Ca3Bi2O7 in Cmc2_1, #36 was studied in DFT-r2SCAN, where its transparency bandwidth above the lowest plasmon energy equals 0.97 eV, its spectral width of the hyperbolic region equals 0.32 eV, its CIE 1976 a,b chroma equals 9, its CIELAB lightness equals 43, its redness (a*) equals -5 and its CIE 1976 colour parameter b* equals -7.
HfNi3Ge2 in C2/m, #12 was studied in DFT-r2SCAN, where its computed band gap equals 0.00 eV.
NiTiTeO6 in P4_2nm, #102 was studied in harmonic phonons (r2SCAN+U, with PBEsol+U's Born charges), where its minimum Γ-point optical phonon frequency using r2SCAN with a Hubbard U correction (imaginary modes negative) equals 106 cm⁻¹, its highest zone-centre mode frequency from r²SCAN+U, neglecting LO–TO splitting equals 816 cm⁻¹, its minimum phonon frequency over cell-doubling q-points calculated with r2SCAN+U (negative values indicate imaginary modes) equals 65 cm⁻¹, its imaginary soft-mode frequency from r2SCAN with a Hubbard U correction (most negative value, 0 if none) equals 0 cm⁻¹, its maximum phonon frequency (r2SCAN+U) equals 816 cm⁻¹ and its average vibrational frequency from r2SCAN with a Hubbard U correction equals 403 cm⁻¹.
Within DFT-HSE06, In7GaO12 in C2/c is found to have a computed minimum direct band gap of 2.69 eV.
CuZn2AlS4 in I-42m, #121 (temperature: 300, carriers: electrons, doping: 19) was studied in DFT-r2SCAN, where its electron mobility μe at 300 K along the second-highest-mobility axis (AMSET) equals 301 cm2/V·s, its relative contribution of polar optical phonons to electron scattering in the pure crystal at 300 K equals 92 %, its polar optical phonon scattering rate of electrons in the pure crystal at 300 K equals 23.1 per ps, its electron mobility at n = 10¹⁹ cm⁻³ and 300 K (AMSET) equals 196 cm2/V·s, its electrical conductivity at an electron concentration of 10¹⁹ cm⁻³ and 300 K (AMSET) equals 315 S/cm and its peak n-type thermoelectric power factor S²σ at 300 K along the most favorable axis, from AMSET equals 5.7 μW/(cm K²).
Within r2SCAN+U, NaNi2IO6 in R3, #146 is found to have a MFP above which phonons contribute half of κL at 300 K from the Boltzmann transport equation with r²SCAN+U of 48.6 nm and a four-phonon contribution to the total scattering rate of heat-carrying phonons at 300 K (BTE, r2SCAN+U) of 4.0 %.
Within DFT-r2SCAN, ordered CuGaSe0.5S1.5(20-1) in C2, #5 is found to have a specific surface energy of 0.54 J/m^2.
Within r2SCAN+rVV10, TmAgTe2(0001) in P-3m1, #164 is found to have a specific surface energy of 0.55 J/m^2.